Formula; Space group; Case; Theory; Substitution energy [eV]
CaNi₄Si₆; No. 121; substitutional Sn impurity at the Si site (8-fold site), 1/18 substitution; DFT-r2SCAN; 0.69